{"formula": "L21 MnPd2In", "xc": "HISS", "magnetic moment per atom [μB/atom]": 1.2}
{"formula": "Sc4IrAu", "sg": "P4/mmm", "case": "on the lattice of Ti4IrAu", "xc": "HSE06 hybrid DFT", "magnetic moment per atom [μB/atom]": 0.6}